DFT results

Nb_3 on fully CH3-terminated Si(111) (one CH3 on each top Si atom), most stable structure located, not reacted with the substrate by DFT (PBEsol) (remark: the same calculation in r2SCAN+rVV10 missed its lab check; rests on an intact structure that is metastable against reacting with the surface) -> energy per atom relative to the bulk metal 3.95 eV